* wurtzite AlN (P63mc), O on N's site next to Zn on Al's site, charge +1, spin 1/2, about Cs symmetry, nucleus: Al with 4 N at 1.87 to 1.91 Å, 1.91 Å from the atom with the most spin: hybrid DFT (HSE06) quadrupole coupling eQVzz/h of ²⁷Al 4.37 MHz, field-gradient asymmetry η 0.01, net spin on the atom (in its Voronoi cell) 0.001 electrons, net s spin on the atom (in its PAW sphere) -0.002 electrons, net p spin on the atom (in its PAW sphere) -0.002 electrons, net d spin on the atom (in its PAW sphere) 0.004 electrons